DFT results

AB-type thermal ALD of NiAl on Al/Ni-terminated NiAl(110) (A = NiCl₂, B = Al(CH₃CH(CH₂)CH₃)3), doses: 10 Pa for 2 s then 100 Pa for 10 s, with 5 s purges / a mean-field microkinetic model on r2SCAN+rVV10//rev-vdW-DF2 (worse than guessing on published processes) (remark: this model missed its lab check; growth from the precursor alone may be false; self-limited growth, off the film's composition, with solid C favoured) / net Al GPC at 400 °C 1.0 atoms/nm² / net Ni GPC at 400 °C 3.5 atoms/nm²
thermal ALD of CuAl2 on Al-terminated θ-CuAl2(001) from [CuI]3, then AlI3, then H2, doses: 10 Pa for 2 s then 100 Pa for 10 s then 100 Pa for 10 s, with 5 s purges / a mean-field microkinetic model on RPBE//rev-vdW-DF2 (worse than guessing on published processes) (remark: this model missed its lab check; growth from the precursor alone may be false; saturation is unsure, as dense layers rebuild the surface; no growth of CuAl2; that may be false, as this functional puts deposition too far uphill) / net Al GPC at 100 °C 0.00 atoms/nm² / net Cu GPC at 100 °C 0.00 atoms/nm² / net Al GPC at 200 °C 0.00 atoms/nm² / net Cu GPC at 200 °C 0.059 atoms/nm²
CoAl growth by thermal ALD on mixed Al/Co-terminated CoAl(110) with the pulse sequence Co(iPrDAD)2–Al(CH₃)₂Cl–H₂, doses: 10 Pa for 2 s then 100 Pa for 10 s then 100 Pa for 10 s, with 5 s purges, iPr-dad: 1,4-diisopropyl-1,4-diazabutadiene / a mean-field microkinetic model on r2SCAN+rVV10//rev-vdW-DF2 (worse than guessing on published processes) (remark: this model missed its lab check; the model has no sink for the precursor's carbon, so any that stays limits growth; the slab's lower magnetic state isn't used; no growth of CoAl, with solid AlN favoured; that may be false, as this functional puts deposition too far uphill; not yet steady) / net Al GPC at 300 °C 0.19 atoms/nm² / net Co GPC at 300 °C 0.073 atoms/nm²
Al₃Ti film grown by thermal ALD from successive TiF₄, Al(CH₃)₂Cl and H₂ exposures, in that order, on Al-terminated Al₃Ti(110), doses: 10 Pa for 2 s then 100 Pa for 10 s then 100 Pa for 10 s, with 5 s purges / a mean-field microkinetic model on optB88-vdW//rev-vdW-DF2 (worse than guessing on published processes) (remark: this model missed its lab check; saturation is unsure, as dense layers rebuild the surface; self-limited growth, off the film's composition, with solid TiC favoured; not yet steady; may be a numerical spike) / net Al GPC at 100 °C 0.017 atoms/nm² / net Ti GPC at 100 °C 0.15 atoms/nm²
thermal atomic layer deposition of TiAl on Al-terminated γ-TiAl(110) using Ti(N(CH₃)₂)4 followed by Al(CH₃)₂Cl and then H₂, doses: 10 Pa for 2 s then 100 Pa for 10 s then 100 Pa for 10 s, with 5 s purges / a mean-field microkinetic model on optB88-vdW//rev-vdW-DF2 (worse than guessing on published processes) (remark: this model missed its lab check; the model has no sink for the precursor's carbon, so any that stays limits growth; saturation is unsure, as dense layers rebuild the surface; the cycles deposit an excess of the co-reactant's metal, with solid AlN favoured; the co-reactant alone keeps depositing its own metal) / net Al GPC at 400 °C 9.4 atoms/nm² / net Ti GPC at 400 °C 0.00 atoms/nm²
RuAl ALD (thermal, substrate: Al-terminated RuAl(100), pulse 1: Ru(acetylacetonate)3, pulse 2: AlCl₃, pulse 3: H₂), doses: 10 Pa for 2 s then 100 Pa for 10 s then 100 Pa for 10 s, with 5 s purges, acac: acetylacetonate / a mean-field microkinetic model on rev-vdW-DF2 (worse than guessing on published processes) (remark: this model missed its lab check; the model has no sink for the precursor's carbon, so any that stays limits growth; saturation is unsure, as dense layers rebuild the surface; no growth of RuAl, with solid C favoured; that may be false, as this functional puts deposition too far uphill) / net Al GPC at 100 °C 0.00 atoms/nm² / net Ru GPC at 100 °C 0.00 atoms/nm² / net Al GPC at 200 °C 0.00 atoms/nm² / net Ru GPC at 200 °C 0.00 atoms/nm²
thermal ALD of IrAl on Al/Ir-terminated IrAl(110) from IrCp(CO)2, then Al(C2H5)3, doses: 10 Pa for 2 s then 100 Pa for 10 s, with 5 s purges / a mean-field microkinetic model on r2SCAN+rVV10//rev-vdW-DF2 (worse than guessing on published processes) (remark: this model missed its lab check; the model has no sink for the precursor's carbon, so any that stays limits growth; no growth of IrAl, with solid C favoured; that may be false, as this functional puts deposition too far uphill; not yet steady) / net Al GPC at 200 °C 0.00 atoms/nm² / net Ir GPC at 200 °C 0.00 atoms/nm²
thermal ALD of Al3Ta on Al-terminated Al3Ta(110) from TaBr5, then Al(CH3)3, doses: 10 Pa for 2 s then 100 Pa for 10 s, with 5 s purges / a mean-field microkinetic model on r2SCAN+rVV10//rev-vdW-DF2 (worse than guessing on published processes) (remark: this model missed its lab check; saturation is unsure, as dense layers rebuild the surface; no growth of Al3Ta, with solid TaC favoured; that may be false, as this functional puts deposition too far uphill) / net Al GPC at 200 °C 0.00 atoms/nm² / net Ta GPC at 200 °C 0.00 atoms/nm²
thermal ALD of RhAl on Al/Rh-terminated RhAl(110) from Rh(Me-amd)(CO)2, then Al(N(CH3)2)3, then H2, doses: 10 Pa for 2 s then 100 Pa for 10 s then 100 Pa for 10 s, with 5 s purges, Me-amd: N,N'-dimethylacetamidinate / a mean-field microkinetic model on rev-vdW-DF2 (worse than guessing on published processes) (remark: this model missed its lab check; growth from the precursor alone may be false; the precursor already loosens a ligand as it lands; the model has no sink for the precursor's carbon, so any that stays limits growth; by-products leave only because the model's crowding weakens their binding; unlimited, CVD-like growth from an endless supply of gas, with solid C favoured) / net Al GPC at 400 °C 48000 atoms/nm² / net Rh GPC at 400 °C 48000 atoms/nm²
AB-type thermal ALD process for Al₃Sc on Al₃Sc(111) terminated by both Al and Sc atoms (A = Sc(Me-amd)3, B = Al(CH₃)₃), doses: 10 Pa for 2 s then 100 Pa for 10 s, with 5 s purges, Me-amd: N,N'-dimethylacetamidinate / a mean-field microkinetic model on RPBE//rev-vdW-DF2 (worse than guessing on published processes) (remark: this model missed its lab check; the precursor already loosens a ligand as it lands; the model has no sink for the precursor's carbon, so any that stays limits growth; no growth of Al3Sc, with solid C favoured; that may be false, as this functional puts deposition too far uphill; the co-reactant alone keeps depositing its own metal; not yet steady) / net Al GPC at 300 °C 0.69 atoms/nm² / net Sc GPC at 300 °C 0.00 atoms/nm²